DFT results

When TaCr₃Al₂C₂ [P3m1] is calculated with r²SCAN, the elastic stiffness constant C33 is 356.3 GPa, the elastic stiffness constant C44 is 152.1 GPa, the Voigt-Reuss-Hill Poisson ratio ν_VRH is 0.216, the longitudinal wave velocity of the polycrystalline aggregate is 7.291 km s⁻¹, the shear sound speed (polycrystalline) is 4.390 km s⁻¹ and the θD from elastic constants is 634.6 K. We ran HSE06 on Ti₂Mo₅ [I4/mmm] and found that its density of electronic states g(E) within roughly 0.2 eV on either side of the Fermi level is 0.694 states/eV per atom. When Ta₆W [R3̄] is calculated with EAM (force field), the wavenumber of the lowest-lying optical phonon at the Brillouin zone centre (negative if imaginary) is 79.79 cm⁻¹. When InGa₂TeSe₂ [P3m1] (under 1.5 GPa pressure) is calculated with LDA (remark: doubtful: the gap is so narrow that the bands may be crossed or inverted), the computed energy gap is 0.09 eV. We ran TM on Ba3TaO6 [C2/m] (remark: doubtful: it includes the strain energy of another functional's geometry) and found that its formation enthalpy is -2.77 eV per atom. We ran rMS-RPBEl on MoCr₂Ge [Ama2] (under 9 GPa pressure) and found that its density of electronic states g(E) within roughly 0.2 eV on either side of the Fermi level is 0.647 states/eV per atom. We ran r²SCAN on Pb₂AlNbO₆ [Fm3̄m] (same cell size and shape as Ba₂AlNbO₆) (remark: doubtful) and found that its average electron effective mass is 0.68 m₀. When KLi₃H₄Se₄ [P2] is calculated with MS2, the computed smallest direct gap is 3.219 eV.